DFT results

(2 2 1)-oriented cubic BaRuO3 surface / DFT (r2SCAN) / surface energy: 1.24 J/m2
Rb2LiTaO4 (Pca21) / r²SCANh / volume: 17.6 Å³/atom
(B3P4H16)(BF4) (Cm) / r²SCAN+rVV10 / computed band gap: 6.03 eV
Cr1 Mg1 Rh1 S4 (Imma), temperature: 300 / Boltzmann equation in r²SCAN / mean width of the phonons, as a share of their frequency, at 300 K by the Boltzmann equation in r2SCAN: 0.44 % / share of the lattice thermal conductivity that is tunnelling between modes at 300 K by the Boltzmann equation in r2SCAN: 0.72 %
Ga3 S6 Sc1 (P31) / DFT (r2SCAN) / formation energy: -1.09 eV/atom
Al2 Te4 Zn1 (I-4) / hybrid DFT (HSE06) / magnetic moment: 0.00 μB/atom
Cl2 Ga1 Hf2 In1 N2 (P-3) / DFT (r2SCAN) / formation energy: -1.55 eV/atom
Hf4 O16 Sn3 Ti1 (P2) / DFT (r2SCAN) / density: 8.02 g/cm³ / energy above competing phases: 33 meV/atom / cohesive energy: 6.54 eV/atom
B1 Ir3 Sc1 (Pm-3m), gap: HSE06 / r²SCAN, with independent particles / thickness for an optical density of 3 at 193 nm: 54 nm / film's refractive index n at 193 nm: 1.58 / film's extinction coefficient k at 193 nm: 2.00
Cu6 Mg1 Zn5 (P-3m1) / r²SCAN, at 300 K with vibrations / volume at 300 K with vibrations by r2SCAN: 13.05 Å³ per atom
Au2 Sn1 Y2 (P42/mnm) / DFT (r2SCAN) / computed band gap: 0.00 eV
V6IrSi (Pm-3) / DFT (r2SCAN) / phonon-limited resistivity at 300 K along the best direction in r2SCAN: 91.32 μΩ cm / ratio of the highest to the lowest resistivity by direction in r2SCAN: 1.00 / phonon-limited resistivity at 77 K by Ziman's formula in r2SCAN: 9.09 μΩ cm / rise of the phonon-limited resistivity with temperature at 300 K in r2SCAN: 0.390 % per K / Drude lifetime of the electrons at 300 K in r2SCAN: 5.2 fs / plasma energy in r2SCAN: 3.20 eV